Computed values

With r2SCAN+U, we obtain for orthorhombic TaMoO$_4$ in Cmmm a formation energy of -2.69 eV/atom. Calculations on kyawthuite (BiSbO$_4$) in C2/c (at 300 K) with DFT (r2SCAN) yield a frequency below which heat is carried in 100 nm grains (50%) of 79 cm-1 and a frequency below which heat is carried in 100 nm grains (90%) of 266 cm-1. With r2SCAN+SOC, we obtain for electrons in Ca3P2 in C2/m a Seebeck coefficient at 900 K (doping 1e+18 per cm³) of -777 μV/K, a Seebeck coefficient at 900 K (doping 1e+19 per cm³) of -579 μV/K, a Seebeck coefficient at 900 K (doping 1e+20 per cm³) of -381 μV/K and a Seebeck coefficient at 900 K (doping 1e+21 per cm³) of -184 μV/K. Calculations on cubic ordered Cd$_{0.75}$Zn$_{0.25}$Te in P$\bar{4}$3m with r2SCAN and r2SCAN+rVV10 yield a largest Pockels coefficient of 5.88 pm/V, a largest n3r of 123 pm/V, a largest n3r over the permittivity along the field of 11.7 pm/V and a refractive index of 2.755. With DFT (r2SCAN), we obtain for tetragonal Y$_2$Ru in I4/mcm a root mean square Fermi speed of 0.43 ×10⁶ m/s, a coupling weighted logarithmic mean phonon energy of 10 meV, a coupling weighted root mean square phonon energy of 12 meV, a lambda times mean square phonon energy of 57 meV², a phonon energy below which half of lambda lies of 11 meV and a highest phonon energy of 24 meV. Calculations on KAg2PS4 in I-42m with DFT (r2SCAN) yield a nearest neighbours (P–S) of 2.06 Å, a nearest neighbours (Ag–S) of 2.60 Å and a nearest neighbours (K–S) of 3.20 Å. Calculations on CuAu-I Ga$_{0.5}$Al$_{0.5}$As with DFT (r2SCAN) yield a band gap's slope at 300 K (by thermal expansion) of -0.05 meV/K, a band gap's zero point shift (by thermal expansion) of -14 meV and a band gap's shift at 300 K (by thermal expansion) of -20 meV. Calculations on orthorhombic BaAg$_2$SnS$_4$ in I222 with DFT (r2SCAN) yield a rms displacement along one axis (Ba, 0 K) of 4.4 pm and a rms displacement along one axis (Ba, 300 K) of 12.2 pm. With r2SCAN+SOC, we obtain for electrons in CaNbVO6 in P-31c (remark: The electrons are so heavy that they may hop rather than move in bands, which the calculation assumes) a Seebeck coefficient at 600 K (doping 1e+18 per cm³) of -841 μV/K, a Seebeck coefficient at 600 K (doping 1e+19 per cm³) of -643 μV/K, a Seebeck coefficient at 600 K (doping 1e+20 per cm³) of -444 μV/K and a Seebeck coefficient at 600 K (doping 1e+21 per cm³) of -245 μV/K. With r2SCAN+SOC, we obtain for electrons in the conduction band of tetragonal Ag$_2$HgSiS$_4$ in I$\bar{4}$2m (remark: The undoped crystal's own electrons and holes change the coefficient by 10 μV/K or more up to 10¹⁸ per cm³ at 900 K, and the second set's often at heavier doping and lower temperature too. Those values hang on the gap, and on giving electrons and holes the same relaxation time. r2SCAN usually makes a gap too narrow. HSE06 gives these bands a gap of 1.53 eV) a Seebeck coefficient at 900 K (doping 1e+18 per cm³) of -395 μV/K, a Seebeck coefficient at 900 K (doping 1e+19 per cm³) of -255 μV/K and a Seebeck coefficient at 900 K (doping 1e+20 per cm³) of -117 μV/K. Calculations on monoclinic Cu$_2$HgGeTeS$_3$ in Cm with r2SCAN+SOC (remark: The undoped crystal's own electrons and holes change the coefficient by 10 μV/K or more up to 10¹⁸ per cm³ at 300 K, up to 10¹⁹ at 600 K and up to 10²⁰ at 900 K, and the second set's often at heavier doping and lower temperature too. Those values, of which some even have their sign reversed, hang on the gap, and on giving electrons and holes the same relaxation time. r2SCAN usually makes a gap too narrow. HSE06 gives these bands a gap of 0.80 eV) yield a undoped Seebeck coefficient (best conducting, 300 K) of -248 μV/K, a undoped Seebeck coefficient (best conducting, 600 K) of -74 μV/K, a undoped Seebeck coefficient (best conducting, 900 K) of -63 μV/K, a undoped Seebeck coefficient (second, 300 K) of -150 μV/K, a undoped Seebeck coefficient (second, 600 K) of -139 μV/K and a undoped Seebeck coefficient (second, 900 K) of -125 μV/K. Calculations on electrons in InAlSb2 in I-42d with r2SCAN+SOC (remark: The undoped crystal's own electrons and holes change the coefficient by 10 μV/K or more up to 10¹⁸ per cm³ at 900 K, and the second set's often at heavier doping and lower temperature too. Those values hang on the gap, and on giving electrons and holes the same relaxation time. r2SCAN usually makes a gap too narrow. HSE06 gives these bands a gap of 1.15 eV) yield a Seebeck coefficient at 600 K (doping 1e+18 per cm³) of -508 μV/K, a Seebeck coefficient at 600 K (doping 1e+19 per cm³) of -324 μV/K, a Seebeck coefficient at 600 K (doping 1e+20 per cm³) of -168 μV/K and a Seebeck coefficient at 600 K (doping 1e+21 per cm³) of -75 μV/K.